First-principles data

amorphous InGaZnO4 with 6.9 OH/nm², band of the Al-O stretch of OH bonded to Al (mixed with the Al-O stretch of O bonded to Al, Ga and Zn; the higher in wavenumber of 2 such; one mode per cell) at the reacting site after the step O-AlMe(OiPr)* + H2O → O-Al(OH)(OiPr)* + CH4 (earlier: AlMe2(OiPr) monomer binds at O-H and loses Me as CH4), cell area 1.2 nm² | rev-vdW-DF2 (remark: such values missed their lab check in r2SCAN+rVV10; one small patch, and a learned potential made the glass; the product may have lower forms) | harmonic wavenumber 874 cm-1
fluorinated β-Ga2O3(010), with 11.6 F per nm², ligand transfer F* + CH3OH → OCH3* + HF, which hands OCH3 to a top Ga atom (originally bonded to 3 F and 2 O), 1.37 nm² cell | transition-state theory on ωB97M-V//r2SCAN+rVV10 (remark: r2SCAN+rVV10 missed its lab check on barriers; the products lie above the transition state; the surface is metastable, as it has a lower form) | log10 of the rate constant of crossing the barrier in s⁻¹ (from the adsorbed state, 150 °C) 0.0 | log10 of the rate constant of crossing the barrier in s⁻¹ (from the adsorbed state, 250 °C) 2.6 | log10 of the rate constant of crossing the barrier in s⁻¹ (from the adsorbed state, 350 °C) 4.3
a-Si2N2O, reaction Si-N + CH3OH → Si-OCH3 + H-N of one molecule with one Si-N bond, single bond of length 1.72 Å chosen for a low saddle-point energy, nearest neighbours 1 O and 3 N for the attacked Si and 3 Si for the leaving N, angles to the bond at the latter 87° and 122° | r2SCAN on r2SCAN+rVV10 geometries (remark: not checked against measurements; a learned potential made the glass) | energy of the molecule beside the bond before it reacts (relative to the free gas and the empty glass) 0.37 eV
(101) α-cristobalite SiO2 bearing 4.9 NH2 groups per nm², etch step (*O)SiF3 + HCl(g) → *OH + SiClF3(g) (HCl breaking the last Si-O back bond; once the site has reacted with 2 HF), 1.63 nm² surface cell | HSE06-D3(BJ)//r2SCAN+rVV10 (remark: the surface is metastable, as it has a lower form) | lowest unoccupied level of the slab (after the step, with any gaseous product gone, relative to vacuum) -0.73 eV
a shorted capacitor of wurtzite Al0.67Sc0.33N (0001) between Ti-ended TiN(111) electrodes, 8 cation planes thick, ordered alloy with zigzag chains of the rarer cation, rock-salt TiN strained to fit the film, single domain, with 1/3 F added for each outermost cation at its top interface, polarized toward the top interface | r2SCAN+rVV10 (remark: not checked against measurements; the electrode is strained by up to 5.6%; includes any change in the interface's reconstruction) | energy change from the stoichiometric interface (relative to F2 at 0 K, uncorrected) -4.58 eV per F added
gaseous HCNH, name: iminomethyl radical | binary-encounter-Bethe (BEB) theory on G0W0 levels//ωB97X-D3(BJ) (remark: not checked against measurements) | electron energy at the peak of the ionization cross section 78 eV
Al4Sb3As in P-43m, Ag atom occupying an Al lattice site, ordered alloy | DD-RSH-CAM | highest stable charge 0.00 e | lowest stable charge -2 e
Al3Hf in I4/mmm, freestanding (101) thin film (t = 0.45 nm), D022, 5 layers thick, both faces Al-terminated, termination plane 0.90 Å over the next Al layer, T = 300 K, conduction along [1-1-1] | DFT-r2SCAN (remark: not checked against measurements) | ballistic conductance per width 4.03 G₀/nm | ballistic conductance per cross-sectional area 0.698 ×10¹⁵ S/m² | ratio to the bulk's ballistic conductance per area 1.44 | ratio to the bulk's conductivity (at the same constant relaxation time) 1.17
BN in F-43m, Ce atom occupying a B lattice site | DD-RSH-CAM (remark: not checked against measurements) | highest stable charge 1 e | lowest stable charge 0.00 e
homogeneous gas-phase protolytic reaction between In(CH3)3 and HBr producing In(CH3)2Br and CH4 | ωB97M-V//ωB97X-D3(BJ) | Eckart tunneling factor at the highest transition state (100 °C) 1.3 | Eckart tunneling factor at the highest transition state (200 °C) 1.2 | Eckart tunneling factor at the highest transition state (300 °C) 1.1 | Eckart tunneling factor at the highest transition state (400 °C) 1.1
amorphous gallium zinc oxide with an atomic Ga:Zn ratio of 1:1, O atom (bonded to 4 Zn; 3.96 Å from the defect) at an O vacancy (charge +2; the missing O was bonded to 4 Zn; nearest metals Zn at 1.8 Å, Zn at 2.1 Å, Zn at 2.4 Å, Zn at 2.5 Å and Ga at 3.0 Å) | DFT-r2SCAN (remark: such values missed their lab check; a learned potential made the glass) | quadrupole coupling C_Q of ¹⁷O 3.14 MHz | field-gradient asymmetry η 0.54
InAlP2 in space group P-4m2 doped to 1.4×10²¹ cm⁻³ with Si on the P sublattice (6.25% of sites), atomically ordered alloy, neutral dopants on a regular lattice, r2SCAN cell of the dopant-free crystal, SOC off | TASK on r2SCAN geometries (remark: not checked against measurements) | energy of the conduction valley at 0.21 of the way from Γ to Z relative to the band edge (undoped host) 0.108 eV | change on doping in the energy of the conduction valley at 0.21 of the way from Γ to Z relative to the band edge 0.006 eV | energy of the conduction valley at R relative to the band edge (undoped host) 0.102 eV | change on doping in the energy of the conduction valley at R relative to the band edge 0.038 eV
unsupported (10-10)-oriented slab of 4 cation layers from the P-3m1 hexagonal polymorph of La2O3, Miller indices referred to a 3.9 × 3.9 × 6.1 Å cell, 2×1 surface cell, 2 H2O adsorbed per 48 Å² cell on each surface | r2SCAN on r2SCAN+rVV10 geometries (remark: the same calculation in r2SCAN+rVV10 missed its lab check) | surface energy (mean of both faces, relative to the crystal and free H2O at 0 K) -0.03 J/m²
cubic CdS in F-43m, vanadium atom occupying a Cd lattice site | DD-RSH-CAM (remark: this method missed its lab check on levels) | zero phonon line (hole capture at charge 0) 1.91 eV | relaxation energy (hole capture at charge 0) 0.68 eV | mean phonon energy (hole capture at charge 0) 34 meV | lower bound on the Huang Rhys factor (hole capture at charge 0) 19.6 | classical barrier to nonradiative capture (hole capture at charge 0) 0.56 eV | emission peak if radiative (hole capture at charge 0) 1.23 eV
diffusion of N along a Σ9 (114)[1-10] symmetrical tilt grain boundary in body-centred cubic W | DFT-r2SCAN (remark: this method missed its lab check) | activation energy including any defect formation (along [1-10]) 0.94 eV | activation energy including any defect formation (along [22-1]) 2.99 eV | activation energy in the easiest direction minus the bulk's 0.12 eV | activation energy in the easiest direction minus the bulk's, plus the segregation energy -2.50 eV
the aqueous cleavage of the Ge-Ge bond of GeH2(GeH3)-GeH3 (a cluster model of germanium) by HF2⁻, 2 further explicit waters, etchant at 1 mol/L, direct path with no adduct | B3LYP-D4/C-PCM (remark: this method missed its lab check; a lower path may exist; ωB97M-V's barriers for Ge and SiGe are far above those from measured etch rates) | Gibbs energy rise at 25 °C (between the two points that set ωB97M-V's barrier) 160.2 kJ/mol
GaAs (F-43m) with a substitutional tin concentration of 1.4×10²¹ cm⁻³ (6.25% of the arsenic sublattice), periodic neutral impurities, r2SCAN lattice of the undoped host, spin-orbit coupling neglected | HSE06 on r2SCAN geometries (remark: not checked against measurements) | Fermi level below the valence band edge 0.291 eV | Fermi level below the conduction band edge 1.386 eV
the gas-phase abstraction Ti(CH3)2Cp2 + H → Ti(CH2)(CH3)Cp2 + H2 | ωB97X-D3(BJ) | C-H distance (reacting bond in the first reactant) 1.10 Å | C-H Mayer bond order (reacting bond in the first reactant) 0.91 | Hirshfeld charge on the Ti in the first reactant 0.34 e | Hirshfeld charge on the C at the reaction site in the first reactant -0.28 e
fluorinated wurtzite ZnO(0001) with 5.6 bridging F per nm², etch step *ZnF + *O + HF(g) + H2O(g) → *ZnF-F + *O-H + H2O(g), where F is shared with Zn and Zn (HF splitting its H-F bond over ZnF and O, with H2O as the proton's relay), site containing one O initially bound to Zn atoms 1.94, 2.01, 2.04 and 2.05 Å away, 1.08 nm² slab cell | RPBE//r2SCAN+rVV10 (remark: not checked against measurements; the polar slab has an unscreened field) | co-adsorption energy of both molecules before reaction (negative if bound) -1.17 eV | reaction energy (from the separated reactants to the separated products) -0.23 eV | reaction energy (from the separated reactants to the adsorbed products, before desorption) -0.58 eV | desorption energy of the gaseous product 0.35 eV
amorphous 4:1:1 indium-gallium-zinc oxide, O atom (bonded to 3 In; to 4 In without the defect; 2.60 Å from the defect) at an O vacancy (charge +2; the missing O was bonded to 4 In; nearest metals In at 2.2 Å, In at 2.4 Å, In at 2.5 Å, In at 2.7 Å and In at 3.6 Å) | HSE06 on r2SCAN geometries (remark: such values missed their lab check; a learned potential made the glass) | quadrupole coupling C_Q of ¹⁷O 3.55 MHz
H2 dissociation (H2* → 2 H*) on Rh(111) with 4.0 preadsorbed CHC per nm², surface cell area 1.01 nm² | harmonic transition-state theory on optB88-vdW//rev-vdW-DF2 (remark: the same calculation in rev-vdW-DF2 missed its lab check on clean surfaces' barriers; the surface itself rearranges) | log10 of the backward rate constant in s⁻¹ (300 °C, per site at unit coverages) 6.3 | log10 of the reaction probability per collision from the gas (300 °C, if the layer doesn't block it) -0.2
amorphous In-Ga-Zn oxide (In:Ga:Zn = 2:3:1), Zn atom (bonded to 4 O at 1.87 to 2.11 Å), defect-free, quenched sample 4 | DFT-r2SCAN (remark: such values missed their lab check; a learned potential made the glass) | quadrupole coupling C_Q of ⁶⁷Zn 28.7 MHz | field-gradient asymmetry η 0.75
Au in Fm-3m, freestanding (111) thin film (t = 1.19 nm), 5 atomic layers thick, top surface covered by an ordered chlorine overlayer at 6.8 atoms nm⁻², T = 300 K, current ∥ [10-1] | RPBE on rescaled r2SCAN geometries (remark: not checked against measurements; the adsorbed atoms are so close that they probably repel and overlap) | ballistic conductance per width (Fermi level shifted by -0.2 eV) 9.65 G₀/nm | ballistic conductance per width (Fermi level shifted by -0.1 eV) 9.96 G₀/nm | ballistic conductance per width (Fermi level shifted by +0.1 eV) 10.0 G₀/nm | ballistic conductance per width (Fermi level shifted by +0.2 eV) 9.70 G₀/nm
amorphous In-Ga-Zn oxide (In:Ga:Zn = 2:1:3), O atom (bonded to 2 Ga and 1 Zn; 3.01 Å from the defect) at an O vacancy (charge +2; the missing O was bonded to 2 In and 2 Zn; nearest metals In at 2.3 Å, In at 2.6 Å, Zn at 2.7 Å, Zn at 3.0 Å and Zn at 3.1 Å) | HSE06 on r2SCAN geometries (remark: such values missed their lab check; a learned potential made the glass) | quadrupole coupling C_Q of ¹⁷O 5.08 MHz
amorphous gallium zinc oxide with an atomic Ga:Zn ratio of 2:1, Zn atom (bonded to 3 O at 1.86 to 1.93 Å), melt-quench model no. 8, without defects | HSE06 on r2SCAN geometries (remark: such values missed their lab check; a learned potential made the glass) | quadrupole coupling C_Q of ⁶⁷Zn 50.7 MHz
amorphous indium gallium oxide with an atomic In:Ga ratio of 1:5, O atom (of a hydroxyl; neighbours Ga at 2.00 Å (which has 5 O), In at 2.23 Å (6 O), Ga at 2.26 Å (6 O); H at 0.981 Å; 0.98 Å from the defect) at interstitial H (charge +1; as a hydroxyl; nearest metals Ga at 2.4 Å, Ga at 2.6 Å, Ga at 2.7 Å, In at 2.8 Å and In at 2.9 Å) | LAK ΔSCF on r2SCAN geometries (remark: a learned potential made the glass; without the cell's charged background, about 0.2 eV higher per unit of positive charge) | core-level O 1s binding-energy shift (relative to its element's mean in the defect-free film) 1.28 eV
(10-14)-oriented MnCl2 surface, reaction Mn* + 2 Cl* + NH3(g) → Mn vacancy + MnCl(NH2)(g) + HCl(g) at a top Mn atom (originally bonded to 5 Cl), 1.58 nm² surface cell | HSE06-D3(BJ)//r2SCAN+rVV10 (remark: r2SCAN+rVV10 missed its lab check on which materials etch) | overall reaction energy per atom removed 4.36 eV
gas-phase ion-pair formation e⁻ + HNMe2 → NMe2⁺ (rearranged) + H⁻ + e⁻, parent molecule: dimethylamine | r2SCAN-D4//ωB97X-D3(BJ) (remark: not checked against measurements) | thermochemical threshold energy at 0 K 9.00 eV
reaction SiH4* → SiH3* + H* on Si-terminated IrSi(011) (axes b < a < c) precovered with 2.5 CH2CHCH2 per nm², surface cell area 1.57 nm² | rev-vdW-DF2 (remark: this method missed its lab check on clean surfaces' barriers) | activation barrier from the adsorbed reactant 0.06 eV | reverse activation barrier from the separately adsorbed products 2.04 eV
VN in P-6m2, Si atom occupying a vanadium lattice site, chemical potentials bounded by the elemental phases or spontaneous vacancy formation, competing compounds not considered | optB86b-vdW on r2SCAN geometries (remark: not checked against measurements) | solution energy (V-rich, Si from bulk Si) 3.78 eV | solution energy (N-rich, Si from bulk Si) 1.05 eV
amorphous HfO2 with one added Pd atom, in the 0 charge state, mean over the most stable site of each cell | r2SCAN+rVV10 on r2SCAN geometries (remark: not checked against measurements; a learned potential made the glass; the glass settled further in some cells) | solution energy (against bulk Pd) 1.32 eV | solution energy (against a free Pd atom) -3.12 eV
one-SH-one-H-per-dimer Ge(100)-(2×1) with all SH on the same side of the row, etch step (*Ge)2(*GeH)Ge(SH) + H2O(g) + H2O(g) → (*Ge)(*GeH)Ge(OH)(SH) + *GeH + H2O(g) (H2O breaking the Ge-Ge back bond, with a second H2O as the proton's relay), Ge site with initial Ge–S 2.26 Å and Ge–Ge 2.45/2.46/2.50 Å, 1.28 nm² cell | RPBE//r2SCAN+rVV10 (remark: not checked against measurements; a better way to the gas may need less) | desorption energy of the gaseous product 0.01 eV